First-principles data

LaGeN<sub>2</sub>F in Cmcm, orthorhombic by PBEsol => lowest ω<sub>opt</sub>(Γ) (< 0 if imaginary) -33.21 cm-1
MgAgCl<sub>3</sub> in P-31m, trigonal, +1.2% (11-20) biaxial strain by r2SCAN => theoretical min. direct gap 3.700 eV
Na<sub>2</sub>GeMoN<sub>4</sub> in I-4, tetragonal by HSE06 => formation energy from the elements -0.31 eV atom⁻¹
Ni<sub>2</sub>PdCu<sub>3</sub>P<sub>6</sub> in R-3, rhombohedral by PBEsol => longitudinal sound speed in the polycrystalline material 5.451 km s⁻¹, polycrystalline shear wave velocity 2.147 km s⁻¹, Debye characteristic temperature from elastic data 303.4 K
Sr<sub>2</sub>LaAgF<sub>8</sub> in I4/mmm, tetragonal, in the unit cell of Ca<sub>2</sub>LaAgF<sub>8</sub> by PBEsol => lowest ω<sub>opt</sub>(Γ) (< 0 if imaginary) 92.79 cm-1, mean high-frequency relative permittivity 2.627, long-wavelength index of refraction (isotropic average) 1.621, n<sub>e</sub> − n<sub>o</sub> 0.000
NaLiZnSe2 in P3m1 by TASK => electron band mass 0.22 m_0
Sc3HfZn4 in P4/mmm by HSE06 => density of states N(E) averaged over approximately E<sub>F</sub> ± 0.2 eV 0.551 states/eV per atom
TiCoGe in P63/mmc by RPA@PBEsol (remark: doubtful: it includes the strain energy of another functional's geometry) => formation energy from the elements -0.52 eV atom⁻¹
TaWS3Te in P3m1 by rev-vdW-DF2 => cell volume per atom 20.5 Å3/atom
NbVAg<sub>8</sub> in Cmmm, orthorhombic by WC => density of states N(E) averaged over approximately E<sub>F</sub> ± 0.2 eV 0.612 states/eV per atom
NaTaN<sub>2</sub> in R-3m, rhombohedral by PBEsol => cell volume per atom 11.8 Å3/atom
SbS<sub>2</sub> in C2/m, monoclinic by TASK => theoretical energy gap 1.39 eV
CrSi2-type tantalum digermanide, at p = 10 GPa by MS-PBEl => density of states N(E) averaged over approximately E<sub>F</sub> ± 0.2 eV 0.366 states/eV per atom
2H-cuprous aluminate, -1% (11-20) biaxial strain by PET-OMat-S (machine-learned potential) => strain energy E<sub>s</sub> 2.854 meV per atom, average in-plane stress (tensile positive) -4.576 GPa
Sc3AlO in Pmmm, on the lattice of Sc3InO by PBEsol => λ<sub>ep</sub> 0.297, electron mean free path at room temperature 5.692 nm
In<sub>3</sub>Ga<sub>2</sub>Al<sub>2</sub>Sb<sub>7</sub> in R3m, rhombohedral by PBEsol => elastic stiffness constant C<sub>44</sub> 22.10 GPa, Poisson's ratio from the Hill-averaged bulk and shear moduli 0.281, empirically predicted hardness H<sub>V</sub> 3.658 GPa, longitudinal sound speed in the polycrystalline material 3.886 km s⁻¹, polycrystalline shear wave velocity 2.143 km s⁻¹, Debye characteristic temperature from elastic data 225.7 K
ordered In<sub>0.75</sub>Al<sub>0.25</sub>P in I-42m, tetragonal, -1.6% (100) biaxial strain by r2SCAN => static dielectric constant κ 11.6
ScAgS<sub>2</sub> in P-42<sub>1</sub>m, tetragonal by PBEsol => hole effective mass (harmonic mean over directions) 0.515 m_0, Hill shear modulus 37.55 GPa, VRH Young's modulus 97.50 GPa, elastic stiffness constant C<sub>11</sub> 125.6 GPa, elastic stiffness constant C<sub>12</sub> 55.04 GPa
Mg<sub>2</sub>CdZnSe<sub>4</sub> in P-4m2, tetragonal by r2SCAN => static dielectric constant κ 8.2
YZr<sub>2</sub>Rh<sub>3</sub> in P4/mmm, tetragonal by rev-vdW-DF2 => density of states N(E) averaged over approximately E<sub>F</sub> ± 0.4 eV 0.807 states/eV per atom
Hf<sub>4</sub>RhCd in P4/mmm, tetragonal by SG4 => cell volume per atom 19.7 Å3/atom
YInSc2B2N6 in Cm by PBEsol (remark: doubtful) => hole effective mass (harmonic mean over directions) 0.759 m_0
TiTa<sub>2</sub>Ge<sub>2</sub>Si<sub>4</sub> in C222, orthorhombic by PBEsol => cell volume per atom 14.6 Å3/atom
Rb<sub>2</sub>AgBi in Cmcm, orthorhombic by PET-OMat-S (machine-learned potential) (remark: without LO-TO splitting) => highest Γ-point phonon frequency 153 cm-1